First-principles data

Co$_{3}$Mn$_{2}$Pt$_{3}$ReV$_{3}$ (P$\bar{1}$, No. 2), -1.5% biaxial strain in the (100) plane | r2SCAN meta-GGA (remark: doubtful) | density of electronic states g(E) within roughly 0.4 eV on either side of the Fermi level: 0.700 states/eV per atom | spin polarisation in the vicinity of the Fermi level: -35.97 % | highest spin magnetic moment among all atomic sites: 3.492 μ_B | strain energy E$_{s}$: 7.387 meV per atom | average in-plane normal stress (+ tensile, − compressive): -6.078 GPa
Ir7Sn (Fm-3m), +0.8% uniaxial strain along [110] | r2SCAN meta-GGA | density of electronic states g(E) within roughly 0.2 eV on either side of the Fermi level: 0.748 states/eV per atom | strain energy E$_{s}$: 1.311 meV per atom | uniaxial stress (+ tensile, − compressive): 3.567 GPa
BiIn$_{5}$P$_{2}$Sb$_{2}$ (R3m, No. 160) | SevenNet-0 (machine-learned potential) | single-crystal elastic constant C44: 11.89 GPa | Poisson's ratio (Voigt–Reuss–Hill average): 0.358 | polycrystalline longitudinal sound velocity: 3.085 km s⁻¹ | polycrystalline shear wave velocity: 1.450 km s⁻¹ | θ$_{D}$ from the mean sound velocity: 151.6 K
CuGaMg$_{4}$ (I422, No. 97), +2.4% biaxial strain in the (110) plane | HSE06 hybrid DFT | calculated band gap E$_{g}$: 0.0 eV
BCdMg$_{2}$N$_{3}$ (P6$_{3}$/mmc, No. 194) | HSE06 hybrid DFT | calculated band gap E$_{g}$: 0.7 eV
FeGaPdRh (F$\bar{4}$3m, No. 216) | PBEsol+SOC | calculated band gap E$_{g}$: 0.0 eV
Cr5B3 (I4/mcm), +1.5% biaxial strain in the (001) plane, other dimensions held | PET-MAD-S 1.6 (machine-learned potential) | strain energy E$_{s}$: 7.205 meV per atom | average in-plane normal stress (+ tensile, − compressive): 8.274 GPa
BiIn$_{2}$Ni$_{3}$ (P6/mmm, No. 191) | GGA-PBEsol | density of electronic states g(E) within roughly 0.2 eV on either side of the Fermi level: 0.693 states/eV per atom